Computed values

compound & symmetry & case & functional & remark & result & experiment \\
\hline
cesium hydrogen sulfide (CsHS) & P2₁/m, #11 & - & PBEsol+D4 & - & formation enthalpy -0.86 eV atom⁻¹ & CsHS (Pm-3m): formation enthalpy -263 kJ/mol (298 K) \\
Zr₂MnIr₂NiAl₂ & P4̄m2, #115 & - & r2SCAN & - & C33 273.4 GPa; C44 87.87 GPa; isotropic Poisson ratio (VRH) 0.324; longitudinal sound speed in the polycrystalline material 5.444 km/s; speed of sound (shear waves, polycrystal) 2.780 km/s; θD from elastic constants 376.1 K & - \\
La₅Cd₂Sn & I4/mcm, #140 & - & HSE12s & - & calculated band gap Eg 0.00 eV & - \\
Ti₂NbNi₃Cu₃Al₃ & Imm2, #44 & under an applied pressure of 10 GPa & r2SCAN+rVV10 & - & density of states within about 0.4 eV of the Fermi energy 0.329 states/eV per atom & - \\
Y2SnC & P63/mmc & -3.6% uniaxial strain along [11-20], other dimensions held & PET-OMat-S (machine-learned potential) & - & elastic strain energy 13.96 meV per atom; σ_uniaxial (tensile > 0) -5.600 GPa & - \\
K₂ZrCu₂S₄ & C2/m, #12 & keeping the K₂ThCu₂S₄ lattice & HSE06 & - & calculated Eg^dir 1.315 eV & - \\
V₄Fe₅Ge & P4/mmm, #123 & - & r2SCAN & doubtful & net magnetic moment μ 0.48 μB per atom & - \\
Pt2NiAl3 & P-4m2 & - & PET-OMat-S (machine-learned potential) & - & C44 22.38 GPa; isotropic Poisson ratio (VRH) 0.424; longitudinal sound speed in the polycrystalline material 4.316 km/s; speed of sound (shear waves, polycrystal) 1.570 km/s; θD from elastic constants 207.3 K & - \\
In₆PAs₅ & C222, #21 & (100) biaxial strain, ε = +3% & r2SCAN & - & longest In bond length in the first coordination shell 2.669 angstrom; out-of-plane strain normal to (100) -3.320 % & - \\
Ag₂PbS₃ & Cmc2₁, #36 & - & r2SCAN & - & crystal density 5.649 g/cm3; average distance from each atom to its closest neighbor 2.518 angstrom; lattice parameter a 12.51 angstrom; b 7.176 angstrom; cell length c 6.801 angstrom; average nearest-neighbor distance at the 4-coordinate Pb site 2.562 angstrom & - \\
Ca₃Mn₂FeO₉ & P3m1, #156 & - & PBEsol & - & crystal density 4.574 g/cm3; average distance from each atom to its closest neighbor 2.013 angstrom; lattice parameter a 5.282 angstrom; cell length c 6.461 angstrom; average nearest-neighbor distance at the 12-coordinate Ca site 2.640 angstrom & - \\
HfTiS₃Se & Pm, #6 & - & rev-vdW-DF2 & - & formation enthalpy -1.49 eV atom⁻¹ & - \\
Mn₃AsCl₂Br & Pm, #6 & (010) biaxial strain, ε = -1.5% & LDA & - & net magnetic moment μ 2.05 μB per atom & - \\
GdCr₂Ge₂ & I4/mmm, #139 & - & PBEsol & - & crystal density 7.985 g/cm3; average distance from each atom to its closest neighbor 2.575 angstrom; lattice parameter a 3.936 angstrom; cell length c 10.91 angstrom; average nearest-neighbor distance at the 16-coordinate Gd site 3.210 angstrom & - \\
TiVNi₂Si₄ & I4/mmm, #139 & - & PBEsol & - & volume per atom 12.0 Å³/atom & - \\
perovskite-type Mn₄C & Pm3̄m, #221 & uniaxial ε_[001] = +3.6%, ε⊥ = 0 & SevenNet-l3i5 (machine-learned potential) & - & elastic strain energy 12.83 meV per atom; σ_uniaxial (tensile > 0) 9.859 GPa & - \\